Simulation summary

- Al(CH<sub>3</sub>)Cl* → AlCl* + CH<sub>3</sub>* on C-precovered, Al-terminated Al<sub>3</sub>Ta(110) (9.3 C/nm²), cell cross-section 1.4 nm^2: harmonic transition-state theory on r2SCAN+rVV10//rev-vdW-DF2 (remark: the same calculation in rev-vdW-DF2 missed its lab check on clean surfaces' barriers; the surface itself rearranges; the layer rearranges into a higher form than its reference, and a lower one may exist; an adsorbed state may be short-lived; the layer has a lower arrangement that the search missed; the search may have missed a lower arrangement of the layer; may include a further rebuilding of the surface; only an estimate, as no saddle converged; may be too fast, as any rise to the separated fragments isn't counted) log₁₀ of the forward rate constant k<sub>f</sub> (s⁻¹) at 200 °C 9.7, log₁₀ of the forward rate constant k<sub>f</sub> (s⁻¹) at 300 °C 10.2, log₁₀ of the forward rate constant k<sub>f</sub> (s⁻¹) at 400 °C 10.5
- decomposition of *HCOOH to *HCO and *OH on PF<sub>3</sub>-modified Mo(110) (PF<sub>3</sub> coverage 3.6 nm⁻²), cell cross-section 1.12 nm^2: harmonic transition-state theory on rev-vdW-DF2 (remark: this method missed its lab check on clean surfaces' barriers) log₁₀ of the forward rate constant k<sub>f</sub> (s⁻¹) at 200 °C 10.9, log₁₀ of the forward rate constant k<sub>f</sub> (s⁻¹) at 300 °C 11.3, log₁₀ of the forward rate constant k<sub>f</sub> (s⁻¹) at 400 °C 11.7, log10 of the backward rate constant in site⁻¹ s⁻¹ at 300 °C and unit coverages -3.1